r2SCAN gives Hf16Ti16C32O [Cm] (treated as non-magnetic) a formation energy from the elements of -1.0 eV atom⁻¹.